DFT results

compound; symmetry; case; theory; result
C15H5NO9Ru3S; P-1; -; r2SCAN+rVV10; cell volume per atom 14.2 A^3/atom
Li3Sr2C6O6N6F; P6_3/m, No. 176; -; r2SCAN meta-GGA; energy separation between the two highest valence bands 0.00 eV
Sn2SbSe6; C2/m, No. 12; 121Sb Mössbauer spectroscopy; r2SCAN+rVV10; "chemical isomer shift of antimony with respect to InSb -3.33 mm/s; antimony nuclear quadrupole coupling e²Qq 0.64 mm/s; V_zz at the Sb nucleus -1.46 ×10²¹ V/m²; asymmetry parameter of the electric field gradient at Sb 0.72"
CaZnO2; Pna2_1, No. 33; -; r2SCAN shifted to the HSE06 gap; "refractive index extrapolated to infinite wavelength 1.82; ε_∞ 3.32; 589 nm refractive index 1.86; birefringence in the long-wavelength limit 0.040; optical anisotropy Δn (589 nm) 0.043; Abbe coefficient 29"